Simulation summary

crystal & system & theory & remark & result \\
\hline
silicon (100) surface in the 2×1 reconstruction with one fluorine atom bonded to each dimer atom & C atom (in C2H5; bonded to 2 H and C, and to Si of the surface) of reacted GaEt3 (split into C4H10FGa (with F from the slab, with no bond to the surface) and C2H5 (on Si)), 0.85 nm⁻² coverage & PBEsol ΔSCF on r2SCAN+rVV10 geometries & its lab check passed, but had no case like this; other products may be lower & C 1s binding energy (referenced to the vacuum level of the adsorbate-free surface, calibrated to one measured line) 290.08 eV \\
amorphous SiO2 with 4.1 OH per nm² & C atom (in C7H6O; bonded to H and 2 C; one of 5 alike) of reacted benzaldehyde (inserted into a surface Si-O bond), coverage 0.69 per nm² & HSE06 ΔSCF on r2SCAN+rVV10 geometries & its lab check passed, but had no case like this; one small patch, and a learned potential made the glass; the surface is metastable, as it has a lower form; other products may be lower & C 1s binding energy (referenced to the vacuum level of the adsorbate-free surface, calibrated to one measured line) 290.22 eV \\
clean, dimerized Si0.5Ge0.5(100) with p(2x2) dimer buckling & C atom (in C4H10Al; bonded to 2 H, C and Al; one of 2 alike) of reacted AlEt3 (split into C4H10Al (on Ge) and C2H5 (on Si)), 0.82 nm⁻² coverage & HSE06 ΔSCF on r2SCAN+rVV10 geometries & its lab check passed, but had no case like this; one random arrangement of the alloy; other products may be lower & C 1s binding energy (referenced to the vacuum level of the adsorbate-free surface, calibrated to one measured line) 288.54 eV \\
bare GaAs(110) & C atom (bonded to H and 2 C) of intact adsorbed acetylacetone (enol), coverage 0.74 per nm² & PBEsol ΔSCF on r2SCAN+rVV10 geometries & its lab check passed, but had no case like this; less sure, as electrons probably drifted into a level that the hole pulls down & C 1s binding energy (referenced to the vacuum level of the adsorbate-free surface, calibrated to one measured line) 290.07 eV \\
hydroxyl-covered (0001) face of alpha-Al2O3 bearing 15.3 bridged OH groups per square nanometre & C atom (bonded to H, O and 2 C; C-O 1.43 Å, C-C 1.52 Å; one of 3 alike) of intact adsorbed Ti(OiPr)4, 0.73 nm⁻² coverage & r2SCAN ΔSCF on r2SCAN+rVV10 geometries & its lab check passed, but had no case like this & C 1s binding energy (referenced to the vacuum level of the adsorbate-free surface, calibrated to one measured line) 290.89 eV \\
O-covered Ir(111) (0.25 ML, fcc sites, 2×2) & C atom (bonded to 3 H and N; C-N 1.45 Å; one of 4 alike) of intact adsorbed ZrCp(NMe2)3, 0.98 nm⁻² coverage & r2SCAN ΔSCF on r2SCAN+rVV10 geometries & its lab check passed, but had no case like this; the hole is probably overscreened in this small cell; a charge-transfer final state, so the main line may lie higher & C 1s binding energy (referenced to the Fermi level, calibrated to one measured line) 285.29 eV \\
clean Co(0001) & C atom (in C6H15NSi; bonded to 3 H and C; one of 4 alike) of reacted SiH3(NiPr2) (split into C6H15NSi (on Co) and 2 × H (on Co)), 1.19 nm⁻² coverage & RPBE ΔSCF on r2SCAN+rVV10 geometries & its lab check passed, but had no case like this; other products may be lower; the hole is probably overscreened in this small cell; a charge-transfer final state, so the main line may lie higher & C 1s binding energy (referenced to the Fermi level, calibrated to one measured line) 285.33 eV \\
hydroxylated MgO(111) surface with 13.1 bridging OH groups per nm² & C atom (in C2F3O2; bonded to 3 F and C) of the adsorbed product of the step OH* + CF3COOH → O2CCF3* + H2O, 1.09 nm⁻² coverage & PBEsol ΔSCF on r2SCAN+rVV10 geometries & its lab check passed, but had no case like this; the product may have lower forms; less sure, as electrons probably drifted into a level that the hole pulls down & C 1s binding energy (referenced to the vacuum level of the adsorbate-free surface, calibrated to one measured line) 295.75 eV \\
bare W(110) & C atom (in C6H15NSi; bonded to 3 H and C; one of 3 alike) of reacted SiH3(NiPr2) (split into C6H16NSi (on W) and H (on W)), coverage 0.88 per nm² & r2SCAN ΔSCF on r2SCAN+rVV10 geometries & its lab check passed, but had no case like this; other products may be lower; the hole is probably overscreened in this small cell; a charge-transfer final state, so the main line may lie higher & C 1s binding energy (referenced to the Fermi level, calibrated to one measured line) 285.18 eV \\
gaseous N,N'-diisopropylformamidine (HiPr-fmd) & C atom (bonded to H, N and 2 C; C-N 1.46 Å, C-C 1.52 to 1.53 Å), molecule in vacuo & r2SCAN ΔSCF on r2SCAN+rVV10 geometries & - & C 1s binding energy (referenced to the vacuum level, calibrated to one measured line) 291.51 eV; C 1s binding energy shift relative to C bonded to 4 H in gas-phase CH4 0.67 eV; initial-state C 1s chemical shift referenced to C bonded to 4 H atoms in the free CH4 molecule 1.62 eV; C 1s BE shift due to final-state effects, referenced to C with 4 bonded H neighbors in CH4 vapor -0.95 eV \\
gaseous propene & C atom (bonded to 2 H and C), molecule in vacuo & HSE06 ΔSCF on r2SCAN+rVV10 geometries & - & C 1s binding energy (referenced to the vacuum level, calibrated to one measured line) 290.24 eV; C 1s binding energy shift relative to C bonded to 4 H in gas-phase CH4 -0.60 eV \\
bare Ru(0001) & C atom (in C2H5S; bonded to 3 H and C) of the adsorbed product of the step EtSH → SEt* + H* (EtSH dissociates at a bond to H), coverage 0.99 per nm² & PBEsol ΔSCF on r2SCAN+rVV10 geometries & its lab check passed, but had no case like this; the product may have lower forms & C 1s binding energy (referenced to the Fermi level, calibrated to one measured line) 284.90 eV \\
clean TiN(100) slab & C atom (bonded to H, 2 C and Ru, and to Ti of the surface) of intact adsorbed (benzene)(1,3-cyclohexadiene)ruthenium, 0.86 nm⁻² coverage & r2SCAN ΔSCF on r2SCAN+rVV10 geometries & its lab check passed, but had no case like this; partly dissociated, with a bond stretched by over 18% & C 1s binding energy (referenced to the Fermi level, calibrated to one measured line) 285.01 eV \\
(0001) face of beta-Si3N4 bearing 6.0 NH2 and 6.0 NH species per square nanometre & C atom (in CH5InN; bonded to 3 H and In) of the adsorbed product of the step N-InMe2* + NH3 → N-InMe(NH2)* + CH4 (earlier: InMe3 binds at N-H and loses Me as CH4), 0.67 nm⁻² coverage & r2SCAN ΔSCF on r2SCAN+rVV10 geometries & its lab check passed, but had no case like this; the product may have lower forms & C 1s binding energy (referenced to the vacuum level of the adsorbate-free surface, calibrated to one measured line) 287.74 eV \\
gaseous methylaluminium (AlMe) & C atom (bonded to 3 H and Al), molecule in vacuo & PBEsol ΔSCF on r2SCAN+rVV10 geometries & its lab check passed, but lacked some of these elements & C 1s binding energy (referenced to the vacuum level, calibrated to one measured line) 289.48 eV; C 1s binding energy shift relative to C bonded to 4 H in gas-phase CH4 -1.36 eV \\
amorphous InGaZnO4 with 6.9 OH per nm² & C atom (in C2H6Si; bonded to 3 H and Si; C-Si 1.88 Å) of the adsorbed product of the step O-H* + O-SiMe2(NMe2)* → (O)2SiMe2* + HNMe2 (earlier: SiMe2(NMe2)2 binds at O-H and loses NMe2 as HNMe2), coverage 0.86 per nm² & r2SCAN ΔSCF on r2SCAN+rVV10 geometries & its lab check passed, but had no case like this; one small patch, and a learned potential made the glass; the surface is metastable, as it has a lower form; the product may have lower forms & C 1s binding energy (referenced to the vacuum level of the adsorbate-free surface, calibrated to one measured line) 288.76 eV \\